Simulation summary

formula & symmetry & system & method & remark & energy relative to the Cm order with 67% unlike pairs [meV/atom] \\
\hline
Ag$_{2}$CdSnSTe$_{3}$ & P1 & - & LDA & doubtful: it includes the strain energy of another functional's geometry & -2.663 \\
LiCd$_{2}$GaSe$_{3}$S & Cc & - & MS0 & doubtful: it includes the strain energy of another functional's geometry & 39.34 \\
Li$_{2}$HgSiS$_{3}$Se & Cm & Cm order with 50% unlike pairs & PET-OMat-S (machine-learned potential) & - & 10.56 \\
Cu$_{2}$CdSnS$_{3}$Se & P1 & - & PET-OMAD-S (machine-learned potential) & - & 3.589 \\
Cu2HgSiSeTe3 & P1 & - & r2SCAN & - & 19.85 \\
CuHg2GaSe3S & Cc & - & r2SCAN & - & -2.507 \\
MgHgZn2TeSe3 & P1 & - & PBEsol & - & -6.403 \\
Li$_{2}$HgSiSSe$_{3}$ & P1 & P1 order with 67% unlike pairs & PBEsol & - & -0.716 \\
Cd2Zn3SeSTe3 & Cm & Cm order with 56% unlike pairs & r2SCAN & - & 0.388 \\
Cd$_{3}$AlGa$_{2}$Bi$_{3}$Te$_{3}$ & Cm & Cm order with 56% unlike pairs & r2SCANh & doubtful: it includes the strain energy of another functional's geometry & -0.201 \\
MgAl$_{2}$Nb$_{6}$C$_{3}$ & Cm & Cm order with 33% unlike pairs & PET-MAD-S 1.6 (machine-learned potential) & - & -3.145 \\